Calculated properties

| crystal | case | method | remark | net Ir deposition per ALD cycle at 400 °C [atoms/nm²] |
|---|---|---|---|---|
| thermal ALD of Ir on Ir(100) using CpIr(C2H4)2 and NH3 | doses: 10 Pa for 2 s then 100 Pa for 10 s, with 5 s purges | a mean-field microkinetic model on r2SCAN+rVV10//rev-vdW-DF2 (worse than guessing on published processes) | this model missed its lab check; the model has no sink for the precursor's carbon, so any that stays limits growth; self-limited growth | 0.34 |